DFT results

crystal  case  theory  remark  trap energy E_T − E_V for the 0/-2 transition, with E_V of 4H-SiC [eV]
interstitial O near the SiO2/4H-SiC interfaces on both polar faces  7.2 Å inside 4H-SiC at interface 1 with SiO2 (Si face, (0001)), bonds to 1 C plus 2 Si in the +2 charge state and to 4 Si in the -2 charge state  DFT-r2SCAN  one site in one model; the same calculation in HSE06 missed its lab check  2.07